[DFT (PBEsol)] Cd3PbSSeTe2 (Fmmm) (remark: doubtful: the cell and its end members may not have kept one structure): energy relative to the composition-weighted average of Pb4SSeTe2 and Cd4SSeTe2 in their Pmmm forms = -13.11 meV atom⁻¹